Computed values

Within rev-vdW-DF2, Al(CH₃CH(CH₂)CH₃)3Cl adsorbed on a (10-11)-oriented, aluminum-terminated Ni₂Al₃ substrate is found to have a net Bader charge on the adsorbate of -1.03 e, a work function change on adsorption (one adsorbate per 1.93 nm²) of 0.11 eV and a highest harmonic wavenumber of the adsorbate of 3017 cm-1.
Within RPBE on r2SCAN geometries, an added Be atom in a-MoN (relaxed from the largest voids, mean over sites) (remark: the same calculation in r2SCAN missed its lab check; a learned potential made the glass; an estimate, as the glass settled further at some sites; single hops understate the barrier to diffusion) is found to have a solution energy at the easiest hop's saddle (against bulk Be) of 0.29 eV.
the gas-phase dissociative ionization e⁻ + MnCp(CO)2(PF3) → MnCp(CO)2⁺ + PF3 + 2 e⁻ was studied in PBE0-D3(BJ)//ωB97X-D3(BJ) (remark: not checked against measurements; the double hybrid and the other functionals disagree; a ground state's spin is unsure), where its thermochemical threshold energy at 0 K equals 8.66 eV.
Within r2SCAN+rVV10, a Cl atom (bonded to Hf, and to Si of the surface) of intact adsorbed HfCl4 on bare Si(111) reconstructed 2×2 with adatoms and rest atoms (coverage 0.65 per nm²) (remark: the real surface's full reconstruction is left out; partly dissociated, with a bond stretched by over 18%; at best metastable, as a reacted form is lower) is found to have a bond length Cl-Hf of 2.72 Å, a bond length Cl-Si (to the surface) of 2.25 Å and a height above the adsorbate-free surface's top heavy atom of 2.2 Å.
Within HSE, a Ga vacancy near the interface of SiO<sub>2</sub> on the polar faces of Al<sub>0.25</sub>Ga<sub>0.75</sub>N (1.2 Å into the Al0.25Ga0.75N from interface 2, the N face, (000-1), of Al0.25Ga0.75N against SiO2, at a site bonded to 4 N) (remark: one site in one model; a metastable level; the defect moves or rebonds away from this site; includes a wider rearrangement of the stack; not converged with the cell's size; this method missed its lab check) is found to have a transition level above valence band of Al0.25Ga0.75N (+2/-1) of 1.97 eV, a transition level above valence band of Al0.25Ga0.75N (0/-1) of 2.03 eV, a transition level below conduction band of Al0.25Ga0.75N (0/-1) of 1.69 eV, a transition level above valence band of amorphous SiO2 (0/-1) of 2.91 eV and a transition level below conduction band of amorphous SiO2 (0/-1) of 4.56 eV.
a wurtzite-phase Al<sub>0.67</sub>Sc<sub>0.33</sub>N (0001) layer between two grounded Ti-terminated TiN (111) contacts (8 cation planes thick, ordered alloy with zigzag chains of the rarer cation, rock-salt TiN strained to fit the film, single domain, with Al in place of the metal of the electrode's first plane at its top interface, polarized toward the top interface, at the interface that the polarization points away from) was studied in r2SCAN+rVV10 (remark: not checked against measurements; the electrode is strained by up to 5.6%), where its distance from the film's outermost cations to the electrode's first plane equals 2.46 Å, its buckling of the electrode's first plane equals 0.06 Å, its Bader charge of the nearer half of the electrode equals 5.80 e/nm², its mean Bader charge of the film's outermost N equals -2.18 e and its greatest height of the film's N beyond its outermost cations equals 0.87 Å.
Within r²SCAN, interstitial Cu at the In core of the perfect 60° dislocation in InP [F-43m] (Burgers vector 1/2⟨110⟩, line along ⟨110⟩, glide plane (111), core structure: glide set, with a 5/7 ring and a single period, one defect per 16.7 Å of line) (remark: this method missed its lab check in Si; includes the potential of a charged line, which depends on the cell) is found to have a binding energy to the dislocation (positive if they attract, Fermi level 0.22 eV above the valence band) of 0.11 eV and a binding energy to the dislocation (positive if they attract, Fermi level 0.89 eV above the valence band) of 0.57 eV.
an m-ZrO<sub>2</sub> (001) slab in vacuum (P21/c, 6 cation layers) (2×1 cell, bare, doped with 1 Al for Zr and 1 F for O per 54 Å² cell, dopants in the outermost cation layer) was studied in r2SCAN+rVV10 (remark: not checked against measurements), where its shortest distance from Al to F equals 3.87 Å and its mean change in the bond vectors far from the dopants equals 0.01 Å.
Within HISS, carbon on the oxygen site with added hydrogen near the interface of a-HfO<sub>2</sub> on a-In<sub>3</sub>GaZn<sub>2</sub>O<sub>8</sub> (6.4 Å into the amorphous In3GaZn2O8 from interface 2) (remark: one site in one model; includes a wider rearrangement of the stack; not checked against measurements) is found to have a binding energy (positive if bound) relative to a free H atom (charge +4 before and after) of 0.77 eV.
Within HSE06 on r2SCAN geometries, a Ga atom (neighbours O at 1.86, 1.86, 1.88 and 1.90 Å; nearest metal Ga at 2.90 Å; 3.8 Å from the defect) at an O vacancy (charge +1; the missing O was bonded to 2 Ga and 1 Zn; nearest metals Ga at 1.7 Å, Zn at 1.7 Å, Ga at 2.9 Å, Ga at 3.1 Å and Ga at 3.3 Å) in amorphous 1:4:1 indium-gallium-zinc oxide (remark: not checked against measurements; a learned potential made the glass; this method's Ga and In couplings were 30 to 70% too small in two measured radicals; the isotropic part lacks core polarization; this form is never the stable one in HSE06) is found to have an isotropic ⁶⁹Ga hyperfine coupling of 49.1 MHz, a principal ⁶⁹Ga hyperfine value (smallest in size) of 46.2 MHz, a principal ⁶⁹Ga hyperfine value (middle in size) of 47.8 MHz and a principal ⁶⁹Ga hyperfine value (largest in size) of 53.5 MHz.
A surface Ta atom (bonded to 5 N, and to Cl of the adsorbate; 0.7 Å below the adsorbate-free surface's top heavy atom) beside reacted MoOCl4 (split into Cl4Mo (on N and Ta) and O (on Ta)) on clean, distorted cubic TaN(100) surface (coverage 0.65 per nm²) was studied in PBEsol ΔSCF on r2SCAN+rVV10 geometries (remark: its lab check passed, but had no case like this; the thin slab distorts; the surface is metastable, as it has a lower form; the slab is probably too thin, so it may be 0.4 eV off; its calibration, in a metal, may not carry over; other products may be lower), where its core-level Ta 4f7/2 binding energy (from the Fermi level, calibrated to one measured line) equals 23.83 eV.
The band of the antisymmetric C-H stretch of CH3 bonded to Si (2 modes per cell) at the reacting site before the step F* + SiMe3* → SiMe3F (earlier: SiMe3F dissociates at its bond to F) on uncovered (110) face of molybdenum (1.1 nm² cell) was studied in rev-vdW-DF2 (remark: such values missed their lab check in r2SCAN+rVV10), where its harmonic wavenumber (intensity-weighted mean) equals 3001 cm-1.